formula & space group & system & theory & remark & result \\
\hline
gaseous Mo(NtBu)(OH) & - & name: (tert-butylimido)(hydroxo)molybdenum & binary-encounter-Bethe (BEB) theory on G0W0 levels//ωB97X-D3(BJ) & not checked against measurements & σ$_{ion}$ (total, electron impact, 50 eV) 21.0 Å²; σ$_{ion}$ (total, electron impact, 70 eV) 22.2 Å²; σ$_{ion}$ (total, electron impact, 100 eV) 21.6 Å²; σ$_{ion}$ (total, electron impact, 200 eV) 17.2 Å²; σ$_{ion}$ (total, electron impact, 500 eV) 10.1 Å²; σ$_{ion}$ (total, electron impact, 1000 eV) 6.14 Å² \\
CH$_{3}$C(CH$_{2}$)N adsorbed on the Si-terminated CoSi$_{2}$(111) surface precovered with 16.1 Si atoms/nm² & - & 1.12 nm² cell & rev-vdW-DF2 & - & shortest C–Si bond length between adsorbate and surface 1.92 Å; shortest N–Si bond length between adsorbate and surface 1.72 Å; longest intra-adsorbate C-H bond length 1.11 Å; largest C-C bond length inside the adsorbate 1.54 Å; d(C–N) in the adsorbate 1.28 Å \\
rhenium (Re) & P6$_{3}$/mmc & freestanding 0.45-nm-thick (0001)-oriented thin film, 2 atomic layers, 300 K, current along [1-100] & PBEsol on rescaled r2SCAN geometries & not checked against measurements & Sharvin conductance per width G$_{Sh}$/W at a Fermi-level offset of -0.2 eV 7.48 G₀/nm; Sharvin conductance per width G$_{Sh}$/W at a Fermi-level offset of -0.1 eV 7.71 G₀/nm; Sharvin conductance per width G$_{Sh}$/W at a Fermi-level offset of +0.1 eV 9.16 G₀/nm; Sharvin conductance per width G$_{Sh}$/W at a Fermi-level offset of +0.2 eV 8.49 G₀/nm \\
gas-phase reaction ZrCl3(OtBu) → ZrCl3(OH) + Me2C=CH2 & - & - & PBE0-D3(BJ) & not checked against measurements & one-step entropy change on activation at 298 K and 1 bar 17 J/(mol K) \\
amorphous SiO$_{2}$ surface model (OH coverage = 4.1 nm⁻²) & - & band of the skeletal bend at CH bonded to two C and Ru (mixed with the bend of CH bonded to two C and Ru; skeletal bend at Ru bonded to five C and two O; one mode per cell) at the reacting site before the step O-H* + O-Ru(EtCp)* → (O)2Ru* + EtCpH (earlier: Ru(EtCp)(dmpd) binds at O-H and loses dmpd as Hdmpd; dmpd = 2,4-dimethylpentadienyl), 1.5 nm² cell & r2SCAN+rVV10 & not checked against measurements; one small patch, and a learned potential made the glass & absolute IR intensity A per cell (E-field perpendicular to the surface) 0.0 km/mol \\
ruthenium (Ru) & P6$_{3}$/mmc & periodically ordered alloy containing 1 Cd_Ru per 16 Ru lattice sites, neutral Ru15Cd cell of symmetry P-6m2, in tension along [0001], other stresses relaxed & r²SCAN & run without spin, though a magnetic state lies lower at the highest stress & lateral strain normal to both the tensile axis and [2-1-10] at 15% elongation -2.8 %; lateral strain normal to both the tensile axis and [2-1-10] at 17.5% elongation -3.2 % \\
hydroxylated w-ZnO(0001) with a bridging OH coverage of 5.6 nm⁻² & - & surface O atom (bonded to H and 2 Zn; accepting an H bond from O; 0.2 Å above the adsorbate-free surface's top heavy atom; one of 2 alike) beside reacted GaEt3 (split into C4H10Ga (on O) and C2H5 (on Zn)), coverage 0.92 per nm² & PBEsol ΔSCF on r2SCAN+rVV10 geometries & its lab check passed, but had no case like this; the slab has an unscreened polarization field; the slab's own field lowers the top's lines by roughly 0.2 eV against the substrate's; other products may be lower & E$_{B}$(O 1s) (adsorbate-free surface E$_{vac}$ = 0, calibrated to one experimental line) 534.60 eV; ΔE$_{B}$(O 1s) relative to the substrate line 1.07 eV \\
a-InGaZnO (In:Ga:Zn = 1:1:2) & - & O atom (neighbours Zn at 2.04 Å (which has 5 O), Zn at 2.06 Å (4 O), In at 2.08 Å (4 O), In at 2.33 Å (6 O); 2.31 Å from the defect) at an O vacancy with one H 4.3 Å away (charge 0; as H on metal; the missing O was bonded to 2 In and 2 Zn; the metals nearest to the vacant site are Zn at 1.9 Å, In at 2.1 Å, Zn at 2.2 Å, Zn at 2.6 Å and Zn at 3.2 Å) & LAK on r2SCAN geometries & not checked against measurements; a learned potential made the glass; it may ionize in a larger cell; this form is never the stable one in HSE06 & contact hyperfine parameter for O-17 -43.0 MHz; principal value of A(¹⁷O) with the smallest magnitude -33.2 MHz; principal ¹⁷O hyperfine coupling constant of intermediate magnitude -33.3 MHz; ¹⁷O hyperfine coupling A$_{zz}$ (largest-magnitude principal value) -62.4 MHz \\
germanium vacancy (V_Ge) in the vicinity of the Ge(001)-HfO$_{2}$ interface & - & 7.5 Å into the Ge from interface 1, the upper (001) face of Ge against HfO2, at a site bonded to 4 Ge & HSE06 & one site in one model; this method missed its lab check & Fermi-contact term A$_{iso}$ for Ge-73, atom of highest spin density, q = +1 -139.7 MHz \\
amorphous In-Ga oxide (In:Ga = 1:2) & - & Ga atom (neighbours O at 1.82, 1.95, 2.05 and 2.18 Å; H at 1.54 Å; nearest metal Ga at 2.74 Å; 1.54 Å from the defect) at an O vacancy holding one H (charge -1; as H on metal; the missing O was bonded to 1 In and 2 Ga; nearest metals Ga at 1.5 Å, In at 1.6 Å, Ga at 2.3 Å, Ga at 3.3 Å and In at 3.4 Å) & r²SCAN & not checked against measurements; a learned potential made the glass; metals trap two of the electrons, and in HSE06 such forms are almost never as stable as charge +1; without the cell's charged background, about 0.2 eV higher per unit of positive charge; with the core hole its sign may differ & Ga 1s BE shift (initial state only) vs. mean Ga BE of the defect-free film 0.35 eV; initial-state Ga 1s core-level shift (CLS) from the same atom's binding energy in the pristine structure 0.05 eV \\
AlHF$_{2}$ adsorbed on the Al/Ru-terminated RuAl(110) surface & - & - & r2SCAN+rVV10//rev-vdW-DF2 & the same calculation in rev-vdW-DF2 missed its lab check on binding energies; the slab's lower magnetic state isn't used & harmonic-oscillator adsorption free energy at 10 Pa, 200 °C -1.80 eV; harmonic-oscillator adsorption free energy at 10 Pa, 300 °C -1.55 eV; harmonic-oscillator adsorption free energy at 10 Pa, 400 °C -1.30 eV \\
fluorine-terminated anatase TiO$_{2}$(101) (5.2 terminal F/nm², 5.2 bridging F/nm²) & - & C atom (bonded to H, N and C; one of 2 alike) of intact adsorbed pyridine, coverage 0.86 per nm² & PBEsol ΔSCF on r2SCAN+rVV10 geometries & its lab check passed, but had no case like this & E$_{B}$(C 1s) (adsorbate-free surface E$_{vac}$ = 0, calibrated to one experimental line) 292.06 eV \\
Si2N2O & Cmc21 & Mn on Si's site, charge 0, spin 3/2, about C1 symmetry, nucleus: Mn with 1 O at 1.77 Å and 3 N at 1.81 to 1.84 Å, part of the defect and with the most spin & HSE06 & transition-metal guests' couplings missed their lab check; the orbital term is left out, and may be large & A$_{iso}$(⁵⁵Mn) -99.7 MHz; ⁵⁵Mn anisotropic hyperfine coupling b (A∥ = a + 2b) -20.4 MHz \\
β-Si$_{3}$N$_{4}$(0001) covered with OH (6.0 nm⁻²) and NH (6.0 nm⁻²) & - & band of the antisymmetric Si-N stretch of NH bonded to two Si (mixed with the Si-O stretch of OH bonded to Si; one mode per cell) at the reacting site before the step O-H* + HfCl4 → O-HfCl3* + HCl, 1.5 nm² cell & PBEsol & such values missed their lab check in r2SCAN+rVV10 & ν̃_harm 932 cm⁻¹ \\
rhodium silicide (RhSi) & Pnma & interstitial Zn (Zn$_\text{i}$) diffusion, axes b < a < c & r²SCAN & - & QTAIM charge of Zn in the ground-state configuration 0.07 e; magnetic moment of the zinc atom in the minimum-energy configuration 0 μB; relaxation volume Ω$_{rel}$ of the lowest-energy state 15.5 Å³; d$_{min}$(Zn-Si) in the lowest-energy configuration 2.22 Å; d$_{min}$(Zn-Rh) in the lowest-energy configuration 2.43 Å \\
sub-stoichiometric Pbcn HfO$_{2}$ with uncompensated vacancies on 3.12% of the O sublattice & - & clamped to the polar phase's (111) plane at +2% biaxial strain, in its own lowest orientation, Hf32O62 cell & HSE06 on r2SCAN+rVV10 geometries & not checked against measurements & calculated band gap E$_{g}$ (counting any defect levels) 2.01 eV \\